First-principles data

With ωB97M-V/SMD//B3LYP-D4, we obtain for the aqueous reaction between the HF2⁻ anion and SiF3-C(SiH3)3 (a cluster analogue of SiC or SiCO) that breaks the Si–C linkage (3 further explicit waters, etchant at 1 mol/L, associative path) (remark: this method missed its lab check) a ΔEel(separated reactants → product complex) of -194.1 kJ/mol.

Calculations on the Si-O bond-breaking reaction in wet etching of As-doped oxide (modeled as a Si(OH)3-OAs(OH)2 cluster) by aqueous H2F3⁻ (3 further explicit waters, etchant at 1 mol/L, associative path) with ωB97M-V/SMD//B3LYP-D4 (remark: this method missed its lab check) yield a ΔEel(separated reactants → product complex) of -81.8 kJ/mol.

Calculations on the aqueous cleavage of the Si-O bond of Si-OH at a corner of the cage Si4O6, whose other corners bear H (a cluster model of SiO2) by OH⁻ (3 further explicit waters, etchant at 1 mol/L, associative path) with ωB97M-V/SMD//B3LYP-D4 (remark: this method missed its lab check) yield a ΔEel(separated reactants → product complex) of -108.9 kJ/mol.

With ωB97M-V/SMD//B3LYP-D4, we obtain for the Si-O bond cleavage of cluster Si(CH2CH2CF3)(OH)2-OSiH3 (modelling a low-k film or a silane monolayer) by aqueous HF (3 further explicit waters, etchant at 1 mol/L, associative path) (remark: this method missed its lab check) a ΔEel(separated reactants → product complex) of -52.3 kJ/mol.

Calculations on H3PO4 attack on a TaO(OH)2-OTaO(OH)2 cluster representing Ta2O5 with Ta–O bond rupture in aqueous medium (2 further explicit waters, etchant at 1 mol/L, a path on which the metal first binds the new group) with ωB97M-V/SMD//B3LYP-D4 (remark: this method missed its lab check; includes the metal's uptake of water; the metal may hold too few waters; forms with a further bridge, which can be much lower, were left out) yield a ΔEel(separated reactants → product complex) of -130.6 kJ/mol.

With ωB97M-V/SMD//B3LYP-D4, we obtain for the aqueous cleavage of the Si-H bond of SiH2(GeH3)-H (a cluster model of SiGe) by OH⁻ with N(CH3)4⁺ (3 further explicit waters, etchant at 1 mol/L, its parts already together, associative path) (remark: this method missed its lab check) a ΔEel(separated reactants → product complex) of -99.1 kJ/mol.

With ωB97M-V/SMD//B3LYP-D4, we obtain for cleavage of the Si–As bond between SiH2(OH) and AsH2 by NH2O⁻ (aq), cluster model of arsenic-doped Si (3 further explicit waters, etchant at 1 mol/L, associative path) (remark: this method missed its lab check) a ΔEel(separated reactants → product complex) of -126.2 kJ/mol.

With ωB97M-V/SMD//B3LYP-D4, we obtain for the Si–Ge bond-breaking reaction in the etching of SiGe by aqueous OH⁻ with N(CH3)4⁺, modeled by the SiH(OH)2-GeH3 cluster (3 further explicit waters, etchant at 1 mol/L, its parts already together, associative path) (remark: this method missed its lab check) a ΔEel(separated reactants → product complex) of -171.8 kJ/mol.

Calculations on the aqueous Si-N bond-breaking etch reaction between two HF molecules and the Si(NH2)2(OH)-N(SiH3)2 cluster model of SiN_x (3 further explicit waters, etchant at 1 mol/L, its parts already together, associative path) with ωB97M-V/SMD//B3LYP-D4 (remark: this method missed its lab check) yield a ΔEel(separated reactants → product complex) of -226.0 kJ/mol.

With ωB97M-V/SMD//B3LYP-D4, we obtain for the aqueous-phase F⁻ attack that cleaves the Si–N bond of the SiN_x model cluster Si(NH2)3-NH2 (2 further explicit waters, etchant at 1 mol/L, associative path) (remark: this method missed its lab check) a ΔEel(separated reactants → product complex) of -72.5 kJ/mol.

Calculations on the Si-O acid hydrolysis step in wet etching of Al silicate with aqueous H3O⁺ (cluster model SiF3-OAl(OH)2(H2O)) (3 further explicit waters, etchant at 1 mol/L, associative path) with ωB97M-V/SMD//B3LYP-D4 (remark: this method missed its lab check; includes the metal's uptake of water; the metal may hold too few waters; forms with a further bridge, which can be much lower, were left out) yield a ΔEel(separated reactants → product complex) of -82.9 kJ/mol.

With ωB97M-V/SMD//B3LYP-D4, we obtain for aqueous-phase Ti–N bond scission by F⁻ in the model cluster Ti(OH)3-NHTi(OH)3 for the oxidised surface of titanium nitride (3 further explicit waters, etchant at 1 mol/L, a path on which the metal first binds the new group) (remark: this method missed its lab check; includes the metal's uptake of water; the metal may hold too few waters; forms with a further bridge, which can be much lower, were left out) a ΔEel(separated reactants → product complex) of -183.1 kJ/mol.